Compound & Symmetry & Case & Theory & Remark & Isotropic ⁷³Ge hyperfine coupling a [MHz] & Axial ⁷³Ge hyperfine coupling b (A∥ = a + 2b) [MHz] \\
\hline
diamond-cubic germanium & Fd-3m & Bi–vacancy pair (E center), at the measured lattice, charge 0, spin 1/2, about Cs symmetry, nucleus: Ge with 4 Ge at 2.45 to 2.46 Å, 4.18 Å from the atom with the most spin, mean of 2 alike & r²SCAN on HSE06 geometries & probably depends on the cell's size; sensitive to the k-mesh; rough, as it's sensitive to the k-mesh; the isotropic part lacks core polarization & -4.46 & -1.93 \\
zinc-blende SiGe & F-43m & Mn on Si's site, an ordered alloy, charge -2, spin 5/2, about Td symmetry, nucleus: Ge with 4 Si at 2.39 to 2.41 Å, 6.06 Å from the atom with the most spin, mean of 12 alike & PBEsol on HSE06 geometries & the isotropic part lacks core polarization & -2.31 & -0.12 \\
rutile GeO2 & P42/mnm & Co on Ge's site, charge -2, spin 3/2, about D2h symmetry, nucleus: Ge with 6 O at 1.81 to 1.96 Å, 3.4 Å from the atom with the most spin, mean of 4 alike & PBEsol on HSE06 geometries & the isotropic part lacks core polarization & -1.48 & -0.08 \\
β-silicon nitride & - & Ge on the Si site complexed with Ge on the Si site, charge -1, spin 1/2, about C1 symmetry, nucleus: Ge with 4 N at 1.87 to 1.93 Å, part of the defect and with the most spin & HSE06 & this charge is never the stable one; the isotropic part lacks core polarization & -573 & -11.2 \\
baddeleyite (zirconia) & - & Ge on the Zr site complexed with Ta on the Zr site, charge 0, spin 1/2, about C1 symmetry, nucleus: Ge with 3 O at 1.84 to 1.86 Å, part of the defect and with the most spin & HSE06 & this charge is never the stable one; the isotropic part lacks core polarization & -1065 & -15.7 \\